First-principles data

the Fm-3m ErSb(100)/Pnnm In<sub>4</sub>Se<sub>3</sub>(010) interface was studied in r2SCAN+rVV10 (remark: this method failed a lab check: work of separation), where its separation work equals 0.337 J/m2.
Within r2SCAN+rVV10, the P4<sub>2</sub>/nmc HfO<sub>2</sub>(101)/P6<sub>3</sub>mc GaN(10-10) interface, coincidence cell 2 is found to have a separation work of 1.51 J/m2, a shortest nearest-neighbor distance across the interface of 1.83 Å and an interface dipole Δ of -0.304 eV.
the I4/m Ba<sub>2</sub>CaWO<sub>6</sub>(112)/R3m GeTe(11-20) interface was studied in r2SCAN+rVV10, where its separation work equals 0.925 J/m2, its shortest nearest-neighbor distance across the interface equals 1.84 Å and its interface dipole Δ equals -1.31 eV.
Within r2SCAN+rVV10, Fm-3m KF(100) on P-1 Nb2Se9(001), fit 2 is found to have a separation work of 0.121 J/m2, a shortest nearest-neighbor distance across the interface of 3.24 Å and an interface dipole Δ of -0.234 eV.
Within r2SCAN+rVV10, the Fm-3m CdO(100)/Pm-3m LaAlO<sub>3</sub>(100) interface is found to have a separation work of 1.55 J/m2, a shortest nearest-neighbor distance across the interface of 1.89 Å and an interface dipole Δ of -1.63 eV.
Within r2SCAN+rVV10, the P4/nmm BiOCl(001)/P6<sub>3</sub>/mmc WS<sub>2</sub>(0001) interface is found to have a separation work of 0.268 J/m2, a shortest nearest-neighbor distance across the interface of 3.42 Å and an interface dipole Δ of -0.0847 eV.
the P-62m TaN(10-10)/R-3c InF<sub>3</sub>(0001) interface was studied in r2SCAN+rVV10 (remark: this method failed a lab check: work of separation), where its separation work equals 2.08 J/m2.
Within r2SCAN+rVV10, the Fm-3m MgO(100)/P4/nmm LaOBr(001) interface, coincidence cell 2 is found to have a separation work of 0.258 J/m2, a shortest nearest-neighbor distance across the interface of 3.19 Å and an interface dipole Δ of 0.0522 eV.
Within r2SCAN+rVV10, R32 Ni3S2(10-11) on Pm-3m BaSnO3(100) (remark: this method failed a lab check: work of separation) is found to have a separation work of 1.27 J/m2.
the Fd-3m ZnGa<sub>2</sub>O<sub>4</sub>(111)/P6<sub>3</sub>mc InN(10-10) interface, coincidence cell 2 was studied in r2SCAN+rVV10, where its separation work equals 2.29 J/m2, its shortest nearest-neighbor distance across the interface equals 1.81 Å and its interface dipole Δ equals -1.34 eV.
F-43m ZnS(110) on Fm-3m GeTe(110) was studied in r2SCAN+rVV10, where its separation work equals 0.252 J/m2, its shortest nearest-neighbor distance across the interface equals 2.85 Å and its interface dipole Δ equals 0.421 eV.
Within r2SCAN+rVV10, Fm-3m Cu(100) on Pm-3m KTaO3(100) (remark: this method failed a lab check: work of separation) is found to have a separation work of 0.522 J/m2.